Simulation summary

Sn3CuAu2 (#194) / r2SCAN meta-GGA / lattice constant a 4.290 Å / lattice constant c 16.16 Å / density 10.49 g/cm³ / mean distance to the nearest neighbour 2.699 Å / shortest distance from Cu to its first shell of neighbours 2.609 Å / longest distance from Cu to its first shell of neighbours 2.751 Å
MgZn3O4 (P3m1), -1% uniaxial strain along [0001] / DFT (PBEsol) / lattice constant a 3.262 Å / lattice constant c 10.26 Å / density 4.996 g/cm³ / mean distance to the nearest neighbour 1.972 Å / shortest distance from Mg to its first shell of neighbours 1.962 Å / longest distance from Mg to its first shell of neighbours 1.982 Å
PbAl2SrO6 (#123), at p = 1.5 GPa / r2SCAN meta-GGA / lattice constant a 3.777 Å / lattice constant c 7.455 Å / density 6.945 g/cm³ / mean distance to the nearest neighbour 2.028 Å
AlGaLa2O6 (#123) / DFT (PBE) / lattice constant a 3.864 Å / lattice constant c 7.729 Å / density 6.771 g/cm³ / mean distance to the nearest neighbour 2.071 Å
PtSnS2Se2 (#10) / PBE+D3(BJ) / lattice constant a 5.420 Å / lattice constant b 3.734 Å / lattice constant c 6.404 Å / density 6.866 g/cm³ / mean distance to the nearest neighbour 2.478 Å / β of the conventional cell 91.09 °
Al2LuLaO6 (#121) / DFT (PBE) / lattice constant a 5.293 Å / lattice constant c 7.563 Å / density 7.271 g/cm³ / mean distance to the nearest neighbour 2.002 Å / shortest distance from Al to its first shell of neighbours 1.891 Å / longest distance from Al to its first shell of neighbours 1.923 Å
Hf3S4Se2 (P-3m1) / PBE+D3(BJ) / lattice constant a 3.642 Å / lattice constant c 17.56 Å / density 6.762 g/cm³ / mean distance to the nearest neighbour 2.584 Å / shortest distance from Se to its first shell of neighbours 2.653 Å / longest distance from Se to its first shell of neighbours 2.653 Å
Zn6K2O7 (#136) / r2SCAN meta-GGA / lattice constant a 10.85 Å / lattice constant c 3.326 Å / density 4.944 g/cm³ / mean distance to the nearest neighbour 2.039 Å / shortest distance from Zn to its first shell of neighbours 1.867 Å / longest distance from Zn to its first shell of neighbours 2.035 Å